Computed values

The (110) surface of VW8 in I4/mmm (6.6 Å film) was studied in DFT-HSE06 (remark: doubtful: it includes the strain energy of another functional's geometry), where its surface energy σ equals 3.84 J m⁻². A (010) slab of Sc6SeS5 in C2/m, #12 (d_slab = 11.0 Å) was studied in SevenNet-l3i5 (machine-learned potential), where its surface energy σ equals 1.03 J m⁻². Within SevenNet-0 (machine-learned potential), a (110) slab of Ru4IrNiAl4 in P4mm, #99 (d_slab = 8.3 Å) is found to have a surface energy σ of 2.22 J m⁻². Within DFT-PBEsol, a (10-10) slab of V3W3Ge2 in R32, #155 (d_slab = 9.8 Å) is found to have a surface energy σ of 2.91 J m⁻². A (100) slab of AuAsTe in C2/m, #12 (d_slab = 17.7 Å) was studied in DFT (LDA) (remark: doubtful: it includes the strain energy of another functional's geometry), where its surface energy σ equals 0.39 J m⁻². Within PET-OMat-S (machine-learned potential), a (101) slab of BaFe2Si2 in I4/mmm, #139 (d_slab = 3.8 Å) is found to have a surface energy σ of 1.16 J m⁻². A (10-10) slab of AuCu5 in P-62m, #189 (d_slab = 7.8 Å) was studied in PET-MAD-S 1.6 (machine-learned potential), where its surface energy σ equals 1.65 J m⁻². A (0001) slab of Ta3Mo4 in R-3m, #166 (d_slab = 19.5 Å) was studied in DFT-r2SCAN, where its surface energy σ equals 3.68 J m⁻². Within DFT (LDA), a (001) slab of Co2Al3 in I4/mmm, #139 (d_slab = 14.1 Å) (remark: doubtful: it includes the strain energy of another functional's geometry) is found to have a surface energy σ of 1.63 J m⁻². Within HSEsol, a (11-20) slab of NiCu3Al3 in R3m, #160 (d_slab = 5.4 Å) (remark: doubtful: it includes the strain energy of another functional's geometry) is found to have a surface energy σ of 1.56 J m⁻². Within DFT-r2SCAN, the (10-10) surface of Ti3In3Al2 in P-62m (19.2 Å film) is found to have a surface energy σ of 1.37 J m⁻². A (010) slab of Ba2HfOS3 in Immm, #71 (d_slab = 12.4 Å) was studied in MACE-MPA-0 (machine-learned potential), where its surface energy σ equals 0.57 J m⁻². A (11-20) slab of Sc4Au3In in R-3m, #166 (d_slab = 4.8 Å) was studied in DFT-HSE06 (remark: doubtful: it includes the strain energy of another functional's geometry), where its surface energy σ equals 1.16 J m⁻². Within optB88-vdW, a (001) slab of Ca3Pd2As4 in C2/m, #12 (d_slab = 16.1 Å) (remark: doubtful: it includes the strain energy of another functional's geometry) is found to have a surface energy σ of 0.79 J m⁻². A (110) slab of TaMo in Pmmm, #47 (d_slab = 11.7 Å) was studied in r²SCAN+SOC (remark: doubtful: it includes the strain energy of another functional's geometry), where its surface energy σ equals 3.17 J m⁻². Within DFT-PBEsol, a (11-20) slab of GaAl3AsSb3 in P3m1, #156 (d_slab = 6.4 Å) is found to have a surface energy σ of 0.56 J m⁻². Within WC, the (110) surface of La3ZnIn2 in P4/mmm (10.6 Å film) is found to have a surface energy σ of 0.95 J m⁻². A (110) slab of RuPtNi3Al5 in P4mm, #99 (d_slab = 6.3 Å) was studied in vdW-DF2 (remark: doubtful: it includes the strain energy of another functional's geometry), where its surface energy σ equals 1.06 J m⁻². The (100) surface of Sc5Bi in Cmmm (4.5 Å film) was studied in DFT-HSE06 (remark: doubtful: it includes the strain energy of another functional's geometry), where its surface energy σ equals 1.02 J m⁻². Within HISS+SOC, the (10-10) surface of Y3PtAl3Ge2 in P-62m (6.0 Å film) (remark: doubtful: it includes the strain energy of another functional's geometry) is found to have a surface energy σ of 1.21 J m⁻². Within DFT-HSE06, a (100) slab of Au2Cu2SnBi in I4mm, #107 (d_slab = 4.2 Å) (remark: doubtful: it includes the strain energy of another functional's geometry) is found to have a surface energy σ of 0.65 J m⁻². A (101) slab of Nb2MoGa2 in P4/mbm, #127 (d_slab = 6.2 Å) was studied in DFT-r2SCAN, where its surface energy σ equals 2.37 J m⁻². Within HISS+SOC, a (100) slab of Ca4BiTe2Br in I4/mmm, #139 (d_slab = 12.5 Å) (remark: doubtful: it includes the strain energy of another functional's geometry) is found to have a surface energy σ of 0.33 J m⁻². Within DFT-PBEsol, a (110) slab of Heusler ErCu2In (d_slab = 6.9 Å) is found to have a surface energy σ of 1.20 J m⁻². The (11-20) surface of SrCaPtAl in R3m (8.6 Å film) was studied in DFT-r2SCAN, where its surface energy σ equals 0.74 J m⁻². A (001) slab of Pt2Pd5 in C2/m, #12 (d_slab = 12.2 Å) was studied in r²SCAN+SOC (remark: doubtful: it includes the strain energy of another functional's geometry), where its surface energy σ equals 1.85 J m⁻². A (100) slab of Ba2Sr6Ca in C2/m, #12 (d_slab = 12.5 Å) was studied in DFT-PBEsol, where its surface energy σ equals 0.45 J m⁻². The (100) surface of Ag3Zn4Al4 in P-1 (14.1 Å film) was studied in vdW-DF-cx (remark: doubtful: it includes the strain energy of another functional's geometry), where its surface energy σ equals 1.41 J m⁻². The (101) surface of CuAl2Se4 in I-42m (14.3 Å film) was studied in DFT-r2SCAN, where its surface energy σ equals 0.63 J m⁻². Within r²SCAN+rVV10, a (110) slab of NaLi2Sb in Fm-3m, #225 (d_slab = 12.0 Å) (remark: doubtful: it includes the strain energy of another functional's geometry) is found to have a surface energy σ of 0.65 J m⁻². A (11-20) slab of KCdBiCl6 in P312, #149 (d_slab = 13.8 Å) was studied in DFT-PBEsol, where its surface energy σ equals 0.20 J m⁻². Within PET-OMat-S (machine-learned potential), a (11-20) slab of BaTiH4 in R-3m, #166 (d_slab = 5.2 Å) is found to have a surface energy σ of 0.05 J m⁻².